{"formula": "Si(111) surface with each topmost Si atom bonded to one H atom", "case": "etch step (*Si)SiHF2 + H2O(g) → *SiH + SiHF2(OH)(g) (H2O breaking the last Si-Si back bond), periodic slab with a lateral area of 1.15 nm²", "xc": "transition-state theory on rev-vdW-DF2//r2SCAN+rVV10", "remark": "r2SCAN+rVV10 missed its lab check on barriers", "log10 of the rate of crossing the barrier in s⁻¹ (from the gas at 1 Torr, per free site, 25 °C)": -14.8, "log10 of the rate of crossing the barrier in s⁻¹ (from the gas at 1 Torr, per free site, 250 °C)": -7.5, "log10 of the rate of crossing the barrier in s⁻¹ (from the gas at 1 Torr, per free site, 600 °C)": -3.5, "log10 of the rate constant of crossing the barrier in s⁻¹ (from the adsorbed state, 25 °C)": -8.7, "log10 of the rate constant of crossing the barrier in s⁻¹ (from the adsorbed state, 250 °C)": -0.5}
{"formula": "Sr3Ti2O7 in the Ruddlesden-Popper structure with 2 substitutional Ca on the Sr sublattice per 2-formula-unit cell", "case": "lowest arrangement found, stress-free, space group Cc, the ideal Ruddlesden-Popper cell's axes a ≤ b, single domain at 0 K and fixed strain", "xc": "PBEsol", "remark": "the same calculation in r2SCAN+rVV10 missed its lab check; the cell is polar, so this may be a frozen ferroelectric's response", "permittivity between fields of ±1 MV/cm (along b)": 86.7, "polarization induced by 1 MV/cm (along b, in the stiffer sense) [μC/cm²]": 6.77, "energy density stored at 1 MV/cm (along b, in the stiffer sense) [J/cm³]": 3.20, "polarization induced by 1 MV/cm (along b, in the softer sense) [μC/cm²]": 8.41, "energy density stored at 1 MV/cm (along b, in the softer sense) [J/cm³]": 4.32}
{"formula": "amorphous SiO2 with 4.1 OH per nm²", "case": "reaction O-H* + SiH2(NHtBu)2 → O-SiH2(NHtBu)* + tBuNH2 (first ligand exchange), 1.45 nm² cell", "xc": "RPBE//r2SCAN+rVV10", "remark": "r2SCAN+rVV10 missed its lab check on barriers; one patch of a glass that a learned potential made", "activation barrier (from the adsorbed state) [eV]": -0.08, "transition-state energy (relative to the separated reactants) [eV]": 0.19, "reverse barrier (from the adsorbed products) [eV]": 0.49, "overall barrier (largest rise from any state to a later one, desorption included) [eV]": 0.27}
{"formula": "layered hexagonal phase of GaN with a gadolinium cation fraction of 8.33%, constrained to stay flat", "case": "epitaxially strained to the (0001) plane of the wurtzite phase at -3% biaxial strain, single Ga44Gd4N48 SQS", "xc": "r2SCAN+rVV10", "volume per cation site [Å³]": 25.76, "c/a ratio": 1.925, "mean in-plane stress (positive if tensile) [GPa]": -11.4}
{"formula": "abstraction Al(C2H5)3(g) + CH3(g) → Al(CH3CH)(C2H5)2(g) + CH4(g)", "xc": "transition-state theory with Eckart tunneling on PW6B95-D3(BJ)//ωB97X-D3(BJ)", "log10 of the rate constant in cm³ molecule⁻¹ s⁻¹ (100 °C, high-pressure limit)": -15.6, "log10 of the rate constant in cm³ molecule⁻¹ s⁻¹ (200 °C, high-pressure limit)": -15.0, "log10 of the rate constant in cm³ molecule⁻¹ s⁻¹ (300 °C, high-pressure limit)": -14.6, "log10 of the rate constant in cm³ molecule⁻¹ s⁻¹ (400 °C, high-pressure limit)": -14.2}
{"formula": "amorphous Si3N4, surface groups: 4.3 NH2/nm² + 4.3 NH/nm²", "case": "reaction N-H* + PH2(tBu) → N-PH(tBu)* + H2 (PH2(tBu) = (tert-butyl)phosphine), lateral cell area: 1.16 nm²", "xc": "optB88-vdW//r2SCAN+rVV10", "remark": "not checked against measurements; its edge-sharing tetrahedra may be unusually reactive; one patch of a glass that a learned potential made; the slab has a lower form", "reaction energy (from the separated reactants to the adsorbed products) [eV]": -0.32, "reaction energy (from the separated reactants to the separated products) [eV]": -0.21, "desorption energy of the gaseous product [eV]": 0.11}
{"formula": "gas-phase reaction TiH4 → TiH3 + H", "xc": "PBE0-D3(BJ)", "remark": "not checked against measurements", "bond dissociation enthalpy at 298 K [kJ/mol]": 218.7, "reaction entropy at 298 K and 1 bar [J/(mol K)]": 124}
{"formula": "amorphous indium-zinc oxide (2:1 In:Zn)", "case": "O atom (bonded to 2 In and 2 Zn at 1.96 to 2.14 Å), pristine, quenched model 1", "xc": "HSE06 on r2SCAN geometries", "remark": "such values missed their lab check; a learned potential made the glass", "quadrupole coupling C_Q of ¹⁷O [MHz]": 2.68}
{"formula": "wurtzite GaN alloyed with Yb at 16.7% of the cation sites", "case": "zero stress, one Ga40Yb8N48 special quasirandom structure (SQS)", "xc": "LDA", "remark": "not checked against measurements", "electromechanical coupling kt² [%]": 5.4}
{"formula": "zinc-blende InP", "case": "platinum-for-indium substitution (PtIn), q = -1, defect density 1×10²⁰ cm⁻³, without phonon-carrier scattering", "xc": "r2SCAN + T-matrix and Boltzmann transport", "remark": "this method missed its lab check on dopants that give free carriers; the defect's scattering is probably a little low; rough, as its electronic state depends on the k-points", "mean phonon-defect scattering rate from the force-constant change alone (0.5 THz) [ns⁻¹]": 0.10, "mean phonon-defect scattering rate from the force-constant change alone (1 THz) [ns⁻¹]": 3.0, "mean phonon-defect scattering rate from the force-constant change alone (1.5 THz) [ns⁻¹]": 58, "mean phonon-defect scattering rate from the force-constant change alone (2 THz) [ns⁻¹]": 60, "mean phonon-defect scattering rate from the force-constant change alone (3 THz) [ns⁻¹]": 47}
{"formula": "Ge(100)-(2×1):H with one H per dimer atom", "case": "etch step (*Ge)2(*GeH)GeF + HCl(g) → (*Ge)2GeClF + *GeH2 (HCl breaking the Ge-Ge dimer bond), periodic slab with a lateral area of 1.28 nm²", "xc": "r2SCAN+rVV10", "length of the new Ge-Cl bond in the product [Å]": 2.17, "length of the new Ge-H bond in the product [Å]": 1.53}
{"formula": "the gas-phase reaction VCl3(OEt) → VCl3 + OEt", "xc": "a collision-limit estimate on ωB97M(2)//PBE0-D3(BJ)", "remark": "not checked against measurements", "log10 of an upper bound on the high-pressure rate constant in s⁻¹ (200 °C)": -18.7, "log10 of an upper bound on the high-pressure rate constant in s⁻¹ (300 °C)": -12.0, "log10 of an upper bound on the high-pressure rate constant in s⁻¹ (400 °C)": -7.3}
{"formula": "3R-MoS2", "sg": "No. 160", "case": "arsenic-for-molybdenum substitution (AsMo), dopant-favourable growth limit, (Δμ_As, Δμ_Mo) = (-0.43, -2.97) eV with respect to the elements", "xc": "r2SCAN+rVV10 with HSE06 band edges", "remark": "not checked against measurements", "formation energy with Fermi level at valence band top (charge +1) [eV]": 3.47, "formation energy with Fermi level at valence band top (charge 0) [eV]": 3.33, "formation energy with Fermi level at valence band top (charge -1) [eV]": 3.63, "formation energy with Fermi level at valence band top (charge -2) [eV]": 4.99, "formation energy with Fermi level in mid gap [eV]": 2.91}
{"formula": "non-crystalline In–Ga–Zn oxide with [In]:[Ga]:[Zn] = 3:1:2", "case": "O atom (bonded to 2 In and 1 Ga; to 2 In, 1 Ga and 1 Zn without the defect; 2.55 Å from the defect) at an O vacancy (charge +2; the missing O was bonded to 2 In, 1 Ga and 1 Zn; nearest metals In at 2.1 Å, In at 2.3 Å, Ga at 2.4 Å, Zn at 2.9 Å and Ga at 3.3 Å)", "xc": "r2SCAN", "remark": "not checked against measurements; a learned potential made the glass; includes a lasting rearrangement of the glass; without the cell's charged background, about 0.2 eV higher per unit of positive charge; with the core hole its sign may differ", "initial-state O 1s binding-energy shift (relative to its element's mean in the defect-free film) [eV]": 0.35, "initial-state O 1s binding-energy shift (relative to the same atom without the defect) [eV]": 0.01}
{"formula": "near-interfacial H_i defect in a heterostructure of HfO2/SiO2 on Si0.75Ge0.25(001) epitaxially strained to Si", "case": "0.7 Å into the amorphous SiO2 from interface 4, the lower (001) face of Si0.75Ge0.25 against SiO2, bonded to 1 O at charge +1, bonded to 1 Si at charge -1", "xc": "r2SCAN", "remark": "one site in one model; one charge is only metastable; the defect moves or rebonds away from this site; not converged with the cell's size; its depth differs with its charge; the same calculation in HSE06 missed its lab check", "transition level above valence band of Si0.75Ge0.25 (0/-1) [eV]": -1.01}
{"formula": "neutral Pd atom interacting with a second neutral Pd atom in vacuum", "case": "lowest state identified, atoms colliding head-on, vs. initial relative kinetic energy", "xc": "scalar-relativistic LDA", "remark": "not checked against measurements", "distance of closest approach (at 1000 eV) [Å]": 0.697, "distance of closest approach (at 3000 eV) [Å]": 0.501}
{"formula": "non-crystalline In–Ga–Zn oxide with [In]:[Ga]:[Zn] = 5:1:3", "case": "O atom (bonded to 3 In and 1 Zn at 1.94 to 2.23 Å), pristine, quenched model 4", "xc": "LAK on r2SCAN geometries", "remark": "such values missed their lab check; a learned potential made the glass", "quadrupole coupling C_Q of ¹⁷O [MHz]": -1.99}
{"formula": "bare Mo(110)", "case": "reaction C2H5S* + H2 → C2H6S + H* at a full inhibitor layer of diethyl sulfide (bound by Et2S → C2H5S* + C2H5*; 2.6 per nm²), 1.54 nm² cell", "xc": "RPBE//r2SCAN+rVV10", "remark": "r2SCAN+rVV10 missed its lab check on layers' densities and losses; the reference surface relaxed to a lower form", "reaction energy (from the separated reactants to the adsorbed products) [eV]": 0.69, "reaction energy (from the separated reactants to the separated products) [eV]": 0.85, "desorption energy of the gaseous product [eV]": 0.16}
{"formula": "ionizing collision of an electron with a free AlCl(NCO) molecule producing Al(NCO) + Cl⁺ + 2e", "xc": "ωB97M-V//ωB97X-D3(BJ)", "remark": "not checked against measurements", "thermochemical threshold energy at 0 K [eV]": 15.89}
{"formula": "non-crystalline In–Ga–Zn oxide with [In]:[Ga]:[Zn] = 4:1:1", "case": "O atom (bonded to 3 In; to 3 In and 1 Zn without the defect; 3.46 Å from the defect) at interstitial H (charge -1; as H on metal; nearest metals In at 1.8 Å, In at 2.5 Å, In at 2.9 Å, Zn at 3.3 Å and Zn at 3.5 Å)", "xc": "r2SCAN", "remark": "such values missed their lab check; a learned potential made the glass; usually not the lowest form at this charge; includes a lasting rearrangement of the glass", "quadrupole coupling C_Q of ¹⁷O [MHz]": 4.78, "field-gradient asymmetry η": 0.63}
{"formula": "HfO2/SiO2 on Si(001) (model 2)", "case": "Hf atom (bonded to 6 O at 2.05 to 2.22 Å; 3.9 Å into the amorphous HfO2 from the SiO2/HfO2 interface nearest the channel's upper face) in a stack", "xc": "PBEsol ΔSCF on HSE06 geometries", "remark": "atoms' shifts narrowly missed their lab check; one small model of the interface; a final state kept from drawing electrons into an empty level; the frozen core made Hf's shifts 21% too large in test molecules", "core-level Hf 4f binding-energy shift (relative to the mean line inside the amorphous HfO2) [eV]": 0.00, "initial-state part of the Hf 4f shift (relative to the mean line inside the amorphous HfO2) [eV]": -0.01, "final-state (screening) part of the Hf 4f shift (relative to the mean line inside the amorphous HfO2) [eV]": 0.01}
{"formula": "InPt4La", "sg": "No. 216", "case": "after r2SCAN structural relaxation", "xc": "HSE06", "product ρλ of resistivity and mean free path (constant mean free path) [×10⁻¹⁶ Ω m²]": 20.4}
{"formula": "α-Al2O3", "sg": "R-3c", "case": "F on O's site", "xc": "r2SCAN with HSE06 band edges", "remark": "a charge may not be stable; a further charge may be stable; this method missed its lab check", "highest stable charge [e]": 1, "lowest stable charge [e]": -1}
{"formula": "Al2O3 on GaN(0001)", "case": "Al atom (bonded to 4 O at 1.70 to 1.78 Å; 4.8 Å into the amorphous Al2O3 from the interface at the N face (000-1) of GaN) in a stack", "xc": "r2SCAN ΔSCF on HSE06 geometries", "remark": "atoms' shifts narrowly missed their lab check; one small model of the interface; the glass has partly ordered; the frozen core made Al's shifts 12% off in test molecules", "core-level Al 2p binding-energy shift (relative to the mean line inside the amorphous Al2O3) [eV]": -0.59}